Formula, System, Method, Remark, "Electronic adsorption energy ΔE_ads, exothermic negative [eV]"
MeSH adsorbed on bare α-Al2O3(0001), "not dissociated, surface concentration 0.73E14 cm-2", rev-vdW-DF2//r2SCAN+rVV10, not checked against measurements, -1.21
iPrOH adsorbed on bare monoclinic WO3(001), "not dissociated, surface concentration 0.92E14 cm-2", r2SCAN+rVV10, "distant slab atoms move, so it may depend on the cell's size", -1.52
AlMe2Cl adsorbed on α-quartz SiO2(10-10) with 7.6 vicinal silanols per nm², "not dissociated, surface concentration 0.76E14 cm-2", CCSD(T)-corrected RPA+rSE//r2SCAN+rVV10, "not checked against measurements; counts from the monomer, though the vapour can be largely dimers", -1.32
CO adsorbed on bare Co(0001), "coverage 1.19 per nm², intact", rev-vdW-DF2, the same calculation in r2SCAN+rVV10 missed its lab check, -1.78